Formula  Functional  Remark  log10 of the forward rate constant in s⁻¹ at 200 °C, per site at unit coverages  log10 of the forward rate constant in s⁻¹ at 300 °C, per site at unit coverages  log10 of the forward rate constant in s⁻¹ at 400 °C, per site at unit coverages  log10(k_rev/s⁻¹) at 300 °C, per site at unit coverages
surface step RhCl3* + Zn* → RhCl2* + ZnCl* on the (111) face of rhodium  harmonic transition-state theory on rev-vdW-DF2  this method missed its lab check on barriers  11.6  11.8  11.9  10.8